Computed values

Compound & Space group & Case & Functional & Result \\
\hline
Mg2Ti4CN & P-3m1 & - & SCAN & density of states within about 0.2 eV of the Fermi level 0.616 states/eV per atom \\
Ta-Au compound TaAu3 & I4/mmm & - & N12 & density of states within about 0.2 eV of the Fermi level 0.411 states/eV per atom; mean Fermi velocity 5.130 10⁵ m/s \\
Nb2Ru2CN & Pm & with the lattice vectors of Mo2Ru2CN & vdW-DF-cx & density of states within about 0.2 eV of the Fermi level 0.685 states/eV per atom \\
TiPt3In2 & P4/mmm & - & AM05 & density of states within about 0.2 eV of the Fermi level 0.353 states/eV per atom \\